Relaxed structures from a DFT study of the etch step *OH + *OH → *O + H2O(g) (H2O forming from OH and a neighbouring OH; once the site has reacted with 2 HBr) on bare IrO2(110)

They can include metastable forms and reference structures, such as a clean host or a free molecule. Learned potentials proposed many of the starting structures, and made any amorphous part.

A slab (Br2Ir36O71), relaxed in r2SCAN+rVV10 with the first 36 atoms held:
109
Lattice="11.395 0 0 -4.3741 10.5221 0 0 0 22.5" pbc="T T F"
O 0 0 6
O 8.767 1.754 6
O 6.139 3.507 6
O 3.511 5.261 6
O 0.882 7.015 6
O -1.746 8.768 6
O 2.398 0.747 7.21
Ir 4.383 0.877 7.21
Ir 10.081 0.877 7.21
O 6.369 1.006 7.21
O -0.23 2.501 7.21
Ir 1.755 2.631 7.21
Ir 7.453 2.631 7.21
O 3.741 2.76 7.21
O 8.537 4.255 7.21
Ir -0.873 4.384 7.21
Ir 4.825 4.384 7.21
O 1.113 4.513 7.21
O 5.908 6.008 7.21
Ir 2.196 6.138 7.21
Ir 7.894 6.138 7.21
O -1.516 6.267 7.21
O 3.28 7.762 7.21
Ir -0.432 7.891 7.21
Ir 5.266 7.891 7.21
O 7.251 8.021 7.21
O 0.652 9.516 7.21
Ir -3.06 9.645 7.21
Ir 2.638 9.645 7.21
O 4.623 9.774 7.21
O 0 0 8.419
O 8.767 1.754 8.419
O 6.139 3.507 8.419
O 3.511 5.261 8.419
O 0.882 7.015 8.419
O -1.746 8.768 8.419
O 4.519 1.087 9.121
O 1.862 2.784 9.132
O -0.738 4.581 9.125
O 7.997 6.296 9.13
O 5.41 8.106 9.121
O 2.713 9.761 9.133
Ir 5.723 0.066 10.34
O 2.028 0.189 10.299
Ir 3.118 1.808 10.348
O -0.601 1.939 10.299
Ir 0.481 3.566 10.346
O 8.167 3.691 10.275
Ir -2.147 5.316 10.341
O 5.53 5.451 10.285
Ir 6.607 7.076 10.343
O 2.911 7.198 10.289
Ir 3.999 8.817 10.341
O 0.27 8.963 10.278
Ir 0.04 0.059 10.377
O 6.825 1.681 10.408
Ir 8.816 1.804 10.361
O 4.194 3.44 10.418
Ir 6.182 3.566 10.36
O 1.563 5.192 10.434
Ir 3.549 5.319 10.365
O -1.067 6.944 10.429
Ir 0.92 7.077 10.366
O 7.7 8.697 10.432
Ir -1.718 8.831 10.361
O 5.075 10.448 10.426
O 4.409 0.915 11.564
O 1.702 2.551 11.569
O -0.924 4.304 11.563
O 7.834 6.045 11.556
O 5.279 7.916 11.561
O 2.586 9.573 11.55
O 8.836 1.902 12.297
O 6.22 3.639 12.309
O 3.596 5.388 12.317
O 0.975 7.135 12.315
O -1.629 8.89 12.293
O 0.083 0.129 12.36
Ir 2.721 9.771 13.449
Ir 10.128 1.02 13.546
O 6.458 1.127 13.477
Ir 1.849 2.755 13.477
Ir 7.526 2.763 13.545
O 3.825 2.891 13.483
Ir -0.781 4.509 13.471
Ir 4.908 4.512 13.544
O 1.203 4.635 13.527
Ir 7.975 6.267 13.458
O -1.435 6.389 13.514
Ir -0.335 8.011 13.546
O 7.349 8.142 13.476
Ir -2.947 9.742 13.533
O 4.691 9.915 13.486
O 2.474 0.866 13.593
Ir 4.465 0.999 13.562
O -0.14 2.622 13.65
O 8.621 4.384 13.598
O 5.989 6.137 13.564
Ir 2.287 6.265 13.55
O 3.361 7.893 13.574
Ir 5.353 8.028 13.555
O 0.741 9.633 13.56
O 8.829 1.87 14.707
O 6.221 3.636 14.691
O 3.581 5.359 14.707
O 0.944 7.104 14.701
O -1.677 8.854 14.697
Br 5.531 8.273 15.946
Br 4.511 1.071 15.964
